Simulation summary

compound & space group & functional & average Bader volume of Pt [Å^3] & average Bader volume of Ge [Å^3] \\
\hline
Pt3Ge2 & Pnma & r2SCAN & 18.3 & 12.7 \\